With GGA-PBEsol, we obtain for monoclinic Ba2V3O9 (space group P21, no. 4) (remark: doubtful: differences from other cells or methods may come from unequal k-meshes, smearings or other settings) a largest local magnetic moment (spin contribution) of 0.713 μB.

Calculations on cubic LiNbFeSn (space group F-43m, no. 216) with SevenNet-l3i5+D3(BJ) (machine-learned potential) yield an E_f of -0.25 eV/atom.

With vdW-DF3-opt1, we obtain for orthorhombic Ta2NbAsP2 (space group Amm2, no. 38) a density of states N(E) averaged over approximately E_F ± 0.2 eV of 0.182 states/eV per atom.

With r²SCAN, we obtain for a neutral gallium-on-aluminum antisite (site 3 of 3) in monoclinic In2Ga2Al3As7 (space group Cm, no. 8) (56-atom simulation cell) a calculated maximum gap around the Fermi energy of 0.728 eV and a calculated energy of the lowest unoccupied state relative to the highest occupied state of 0.728 eV.